First-principles data

PbSi11 [P3m1] by GFN1-xTB (tight binding) -> bulk modulus 71 GPa